{"formula": "TbCoGe", "sg": "Pnma", "xc": "r²SCAN", "mean atomic volume [Å^3/atom]": 17.8}
{"formula": "ZnSc₂O₄(100)", "sg": "Fd3̄m", "xc": "r²SCAN", "remark": "may be polar", "E_surf [J m⁻²]": 1.73}
{"formula": "Ir2BeAl", "sg": "Fm-3m", "xc": "r²SCAN", "E_f [eV per atom]": -0.83}
{"formula": "LiBiS₂", "sg": "R3̄m", "case": "atoms: as cut", "xc": "G0W0 from r²SCAN", "calculated Eg (G0W0) [eV]": 2.17}